Simulation summary

Task: estimate the r2SCAN+SOC result for a (110) slab of Nb<sub>8</sub>Au (space group I4/mmm, tetragonal) (film thickness 20.5 Å).
Answer: near-Fermi-level density of states (DOS, window half-width ≈ 0.2 eV) 0.987 states/eV per atom

Q: What does DFT (PBEsol) give for Pb5SnS6 (space group P2/m)?
A: The volume per atom is 25.3 Å³ per atom.

Task: estimate the TM result for a (100) slab of RuN<sub>2</sub> (space group Pnnm, orthorhombic) (film thickness 4.1 Å).
Answer: computed bandgap energy 0.00 eV

Q: What does r2SCAN+rVV10 give for a 2D slab of Ni<sub>5</sub>AsTe<sub>2</sub> (space group I4/mmm, tetragonal) (3L)?
A: The near-Fermi-level density of states (DOS, window half-width ≈ 0.2 eV) is 0.682 states/eV per atom.